According to rev-vdW-DF2, the reaction MoCp(CO)2(NO)* → Mo(CO)2(NO)* + (Cp)* on Mo(110) precovered with 11.4 H per nm² (in-plane cell area 1.75 nm²) (remark: DFT didn't follow the whole path) has a Mo–C distance in the transition state, breaking bond of 3.52 angstrom, a ν‡ (magnitude of the imaginary frequency, fixed slab) of 64 1/cm, a net atomic Bader charges summed over the adsorbate in the transition state of -2.95 e and a ZPE(TS) − ZPE(reactant state) of -0.13 eV.